DFT results

formula	system	functional	remark	segregation energy at the most stable site, relative to a substitutional site in bulk Ru (negative = favorable segregation) [eV]
Si at the (10-13)[1-210] symmetric tilt grain boundary of hcp Ru	one solute atom per 0.67 nm²	r2SCAN meta-GGA	this method missed its lab check	-0.70
Si at the Ru/TiN coincidence phase boundary, (0001) plane of Ru against the Ti-terminated (111) plane of TiN	one solute atom per 1.01 nm², matched at 16:13 surface cells, rotated by 13.9°, TiN strained by 0.3% and 0.3%	DFT (PBEsol)	not checked against measurements; an idealized interface, with no sites tried inside the TiN	-0.63
interfacial Ti in the Ru(0001)/β-Si3N4(0001) coincidence-lattice supercell	one solute atom per 1.58 nm², matched at 25:3 surface cells, rotated by 30°, Si3N4 strained by 2.6% and 2.6%	DFT (PBEsol)	not checked against measurements; an idealized interface, with no sites tried inside the Si3N4	-1.15